Os3Al in Fm-3m / PBEsol+SOC / DOS near E_F (about ±0.2 eV) 0.972 states/eV per atom